Calculated properties

Calculations on the Ag-Au-Sn compound Ag₉Au₂Sn (#123) with r2SCAN yield an elastic constant (C11) of 123 GPa, an elastic constant (C12) of 95.8 GPa, an elastic constant (C13) of 94.0 GPa, an elastic constant (C33) of 122 GPa, an elastic constant (C44) of 38.4 GPa and an elastic constant (C66) of 33.5 GPa. With r2SCAN, we obtain for the strontium aluminum nitride Sr₃AlN₃ (#176) an elastic constant (C11) of 103 GPa, an elastic constant (C12) of 26.3 GPa, an elastic constant (C13) of 46.5 GPa, an elastic constant (C33) of 133 GPa and an elastic constant (C44) of 38.4 GPa.